DFT results

* orthorhombic trifluorosulfonium tetrafluoroborate [No. 62]: r2SCAN+rVV10 shear modulus 8 GPa, modulus of elasticity 21 GPa
* monoclinic Ba2Cd2P2O11Te [No. 14]: DFT-r2SCAN shear modulus 20 GPa, modulus of elasticity 54 GPa
* orthorhombic Pd6ZrMg5 [No. 71]: DFT-r2SCAN shear modulus 32 GPa, modulus of elasticity 88 GPa
* SnGe3 [P-4m2]: r2SCAN+rVV10 shear modulus 43 GPa, modulus of elasticity 105 GPa
* Sc2Mo [P4/nmm]: DFT-r2SCAN shear modulus 46 GPa, modulus of elasticity 115 GPa
* rhombohedral HfLi2TeO6 [No. 146]: r2SCAN+rVV10 shear modulus 104 GPa, modulus of elasticity 251 GPa
* cubic RuTeSe [No. 198]: DFT-r2SCAN shear modulus 90 GPa, modulus of elasticity 221 GPa
* tetragonal GaAu5Ag [No. 123]: DFT-r2SCAN shear modulus 19 GPa, modulus of elasticity 54 GPa
* alpha-Sn2Pd: DFT (LDA) shear modulus 36 GPa, modulus of elasticity 97 GPa
* orthorhombic Cu6Pd6Sr [No. 71]: DFT-r2SCAN shear modulus 54 GPa, modulus of elasticity 143 GPa
* CrVO4-type aluminium orthophosphate: r2SCAN+rVV10 shear modulus 106 GPa, modulus of elasticity 255 GPa [observed: AlPO4 (berlinite, P3121): shear modulus = 33 GPa (single crystal, 298 K, isotropic average)]
* AlNb4C3 MAX phase: DFT-PBEsol shear modulus 156 GPa, modulus of elasticity 381 GPa [observed: shear modulus = 127 GPa (413 MAX phase), Young's modulus = 306 GPa (413 MAX phase)]
* rhombohedral Rh9Y4Si5 [No. 166]: DFT-r2SCAN shear modulus 87 GPa, modulus of elasticity 223 GPa
* monoclinic Nb2Hf2C3 [No. 12]: DFT-r2SCAN shear modulus 146 GPa, modulus of elasticity 359 GPa
* tetragonal ZrHoSb [No. 139]: r2SCAN+rVV10 shear modulus 45 GPa, modulus of elasticity 115 GPa
* orthorhombic Zr2HfN [No. 20]: r2SCAN+rVV10 shear modulus 74 GPa, modulus of elasticity 190 GPa